Computed values

formula; space group; case; functional; result; lab value
ceria (CeO2); Fm-3m; (110) facet; r²SCAN; surface energy per unit area 1.09 J m⁻²; CeO2 (Fm-3m): mean surface energy = 1.16 J/m² (surface enthalpy, anhydrous surface, averaged over facets, calorimetry on nanoparticles)
BaAu3Zn2; P6/mmm; -; r²SCAN; total magnetic moment per atom 0.00 μ_B/atom; -
ZrNb2C3; P-3m1; -; GGA-PBEsol; "phonon-limited resistivity along the most conductive direction at 300 K 21.36 uOhm cm; ρ_max/ρ_min over crystal directions 1.03; ρ_ph(77 K) from Ziman's resistivity formula 1.94 uOhm cm; temperature coefficient of the phonon-limited resistivity at 300 K 0.446 % per K; electron mean free time in the Drude model at 300 K 7.2 fs; plasma frequency (PBEsol) 5.58 eV"; -
LaBi3Ti3O12; Pc; -; r2SCAN+rVV10; "crystallographic density D_x 7.64 g/cc; formation energy with respect to competing phases -3 meV atom⁻¹; E_coh 5.92 eV/atom"; -